AgGaTe2 [I-42d], temperature: 300, doping: 20 / a constant relaxation time in r2SCAN with spin-orbit coupling / Seebeck coefficient at room temperature and a hole concentration of 10²⁰ cm⁻³ in the constant relaxation time approximation: 96 μV/K